Calculated properties

1. NaAsSe₂ (space group R3̄m, no. 166): PBEsol+D3(BJ) CBM effective mass 0.15 m0
2. CdZnTe₂ (space group P4̄m2, no. 115): DFT (PBE) CBM effective mass 0.06 m0
3. BiScO₃ (space group Pnma, no. 62), uniaxial strain ∥ [100]: -1.5%: DFT (PBEsol) CBM effective mass 0.57 m0
4. TaNb₂VO₁₀ (space group Pm, no. 6), at a pressure of 12 GPa: GLLB-SC CBM effective mass 2.79 m0
5. In₄TeSe₂S (space group P3m1, no. 156): PBE+D3(BJ) (remark: doubtful: the gap is so narrow that the bands may be inverted) CBM effective mass 0.05 m0
6. LiZnSb (space group P63mc), -1.2% uniaxial strain along [010]: DFT-LDA CBM effective mass 0.33 m0
7. BaPbHf₂O₆ (space group I4̄2m, no. 121): DFT (PBE) (remark: doubtful) CBM effective mass 0.43 m0
8. BaAl₂HfO₆ (space group R32, no. 155): PBE+U CBM effective mass 0.53 m0